Simulation summary

According to LC-ωPBE-D3(BJ)/SMD//B3LYP-D4, the aqueous cleavage of the Ti-N bond of Ti(NH2)3-NHTi(NH2)3 (a cluster model of a nitrogen-rich nitride of Ti) by HO2⁻ (keeping its O-O bond) (with 3 extra explicit water molecules and 1 M etchant, route where the new group first attaches to the metal) (remark: this method missed its lab check; includes the metal's uptake of water; the metal may hold too few waters; forms with a further bridge, which can be much lower, were left out) has a Gibbs energy of the fourth intermediate relative to the separated reactants, with the bond whole and a new group other than water on the metal, 25 °C of -438.2 kJ mol⁻¹, a G(TS4) − G(separated reactants) for Ti-N cleavage at 25 °C of -392.4 kJ mol⁻¹ and a Gibbs free energy of the product complex relative to the separated reactants at 25 °C of -421.6 kJ mol⁻¹. According to LC-ωPBE-D3(BJ)/SMD//B3LYP-D4, the bond-cleaving attack of HF, accompanied by H$_{3}$PO$_{4}$, on the Si–N bond of the Si3N4 cluster model Si(NH$_{2}$)F$_{2}$-NHSiH$_{3}$ in water (explicit solvation by 3 extra waters, 1 molar etchant in preassociated form, associative channel) (remark: this method missed its lab check) has a ΔG(INT4) vs. separated reactants (adduct, 25 °C) of -24.2 kJ mol⁻¹, a Gibbs energy of the fifth transition state relative to the separated reactants (Si-O forms, 25 °C) of -16.8 kJ/mol, a Gibbs free energy of the fifth intermediate (adduct) relative to the separated reactants at 25 °C of -86.0 kJ mol⁻¹, a Gibbs energy of the sixth transition state relative to the separated reactants (Si-N breaks and H transfer, 25 °C) of -38.2 kJ/mol and a Gibbs free energy of the product complex relative to the separated reactants at 25 °C of -86.7 kJ mol⁻¹.